When tricarbonyl(trimethylenemethane)ruthenium adsorbed on a full inhibitor layer of butylphosphonic acid (bound by BuPO3H2 + OH* → PC4H10O3* + H2O; 3.4 per nm²) on non-crystalline SiO2 with 4.1 surface OH groups per square nanometer (lateral cell area: 1.45 nm²) is calculated with transition-state theory on rev-vdW-DF2//r²SCAN+rVV10 (remark: not checked against measurements; one patch of a glass that a learned potential made; the slab has a lower form; with estimated vibrations), the 150 °C rate constant for desorption as the intact molecule, as log10(k/s⁻¹) is 12.4.